compound & system & theory & remark & Ni-C bond length (bond that breaks during the reaction) [Å] & Mayer bond order (MBO) of the Ni–C bond cleaved during the reaction & H-Cl bond length (bond that breaks during the reaction) [Å] & Mayer bond order (MBO) of the H–Cl bond cleaved during the reaction & Ni–Cl distance (bond formed in the reaction) [Å] & Mayer bond order of the Ni–Cl bond formed in the reaction \\
\hline
product complex of the gas-phase protolysis NiCp(NO) + HCl → NiCl(NO) + CpH & singlet & ωB97X-D3(BJ) & spin-contaminated & 2.12 & 0.92 & 2.82 & 0.02 & 2.15 & 0.83 \\